Within MN12-L, Mg2SeTe (P4/mmm) (remark: doubtful) is found to have a hole effective mass m_h* harmonically averaged over directions of 0.463 mₑ.

LiO2Cl (Cmcm) (under 3 GPa pressure) was studied in evGW0@r2SCAN, where its theoretical energy band gap equals 6.48 eV.